DFT results

Within r²SCAN+rVV10, Bi₂Sr₂Ba₂Se (I4/mmm) is found to have a theoretical least direct gap with spin-orbit coupling of 0.49 eV.
Within r²SCAN+rVV10, CdLiSI (R3m) is found to have a theoretical least direct gap with spin-orbit coupling of 2.04 eV.
Within DFT (r2SCAN), W₄Nb₃La₇O₃₀ (P-1) is found to have a theoretical least direct gap with spin-orbit coupling of 3.74 eV.
Within r²SCAN+rVV10, AlHgICl₄ (C2/m) is found to have a theoretical least direct gap with spin-orbit coupling of 2.57 eV.
Within r²SCAN+rVV10, PdHgCs₂Cl₆ (I4/mmm) is found to have a theoretical least direct gap with spin-orbit coupling of 1.27 eV.
half-Heusler CoTiSb (F-43m) was studied in DFT (r2SCAN), where its theoretical least direct gap with spin-orbit coupling equals 1.91 eV.
PbRb₂TeS (P2₁/m) was studied in r²SCAN+rVV10, where its theoretical least direct gap with spin-orbit coupling equals 1.41 eV.
ordered Hg₀.₅Cd₀.₅Cl₂ (C2/m) was studied in r²SCAN+rVV10, where its theoretical least direct gap with spin-orbit coupling equals 2.90 eV.
Within r²SCAN+rVV10, BiAg₂Rb₄As (Amm2) is found to have a theoretical least direct gap with spin-orbit coupling of 1.19 eV.
Within DFT (r2SCAN), BiAuK₄ (C2/c) is found to have a theoretical least direct gap with spin-orbit coupling of 0.33 eV.
TaCs₇O₆ (Ibam) was studied in r²SCAN+rVV10, where its theoretical least direct gap with spin-orbit coupling equals 2.04 eV.
Within r²SCAN+rVV10, Bi2Sn3S6 (C2/m) is found to have a theoretical least direct gap with spin-orbit coupling of 0.06 eV.
Within r²SCAN+rVV10, C6H16Cl6HfN2S2 (P21/c) is found to have a theoretical least direct gap with spin-orbit coupling of 4.06 eV.
Bi₂Rb₂O₅ (P1) was studied in DFT (r2SCAN), where its theoretical least direct gap with spin-orbit coupling equals 2.53 eV.
Within r²SCAN+rVV10, Sn₅Rb₆I₆F₁₀ (C2/m) is found to have a theoretical least direct gap with spin-orbit coupling of 1.70 eV.
Within DFT (r2SCAN), RhAuS₂ (R-3m) is found to have a theoretical least direct gap with spin-orbit coupling of 1.37 eV.